Calculated properties

Q: What does EAM (force field) give for Fe5Pt3Ni2 (P4/mmm, no. 123) (under biaxial strain of -4.5% in the (100) plane)?
A: The volume per atom is 11.8 Å³/atom.

Q: What does PET-OMAD-S (machine-learned potential) give for NbSiC2 (P6_3mc, no. 186) (at 8 GPa)?
A: The volume per atom is 11.8 Å³/atom.

Task: estimate the PET-OMat-S (machine-learned potential) result for InAl (R-3m) (remark: doubtful: it relaxed to a cell whose proportions differ from the given one's by over 8%).
Answer: volume per atom 22.1 Å³/atom

Task: estimate the GGA-PBEsol result for WGeSi (Cm, no. 8) (+3% axial strain in the [010] direction).
Answer: volume per atom 14.5 Å³/atom

Q: What does LDA give for ZrHfTa2Si2 (Amm2, no. 38) (at 6 GPa)?
A: The volume per atom is 16.5 Å³/atom.

Q: What does LDA give for PtNi6 (C2/m, no. 12) (antiferromagnetic order between adjacent (010) planes)?
A: The volume per atom is 10.8 Å³/atom.

Q: What does MACE-MPA-0 (machine-learned potential) give for LaYNb2O8 (C2, no. 5)?
A: The volume per atom is 13.6 Å³/atom.

Task: estimate the rev-vdW-DF2 result for HfWN2 (C2/m, no. 12).
Answer: volume per atom 10.9 Å³/atom